According to ωB97X-D3(BJ), the WOCl$_4$ + SiH(CH$_3$)$_3$ → WH(O)Cl$_3$ + SiCl(CH$_3$)$_3$ TS (ligand exchange, gas phase) (singlet path) has a magnitude of the imaginary frequency of 141 cm-1, a W-Si distance (additional bond between the two reactants) of 3.22 Å, a W-Si Mayer bond order (additional bond between the two reactants) of 0.15 and a total Hirshfeld charge on the first reactant's atoms of -0.13 e.